First-principles data

formula  space group  system  method  result
Ba2La2Co4O11  Pmmm, No. 47  V_O (q = 0) defect (site 4 of 6), 38 atoms per supercell, pure elements as reference  PBEsol  defect formation energy 2.62 eV
Mg5Sc6Al  Cmmm  neutral Sc vacancy (next to 1 Al, 7 Mg and 6 Sc), 36-atom cell  LDA  D(E) averaged from about 0.4 eV below to about 0.4 eV above E_F 1.027 states/eV per atom
hcp Ag  P63/mmc  Nb substituting for Ag, 4.17% Nb  PBEsol  D(E) averaged from about 0.4 eV below to about 0.4 eV above E_F 0.377 states/eV per atom
PrRuSi2  P21/m  -  HISS  D(E) averaged from about 0.2 eV below to about 0.2 eV above E_F 0.279 states/eV per atom; spin polarisation in the vicinity of the Fermi level -4.05 %; maximum spin magnetic moment on a single atom 1.992 μ_B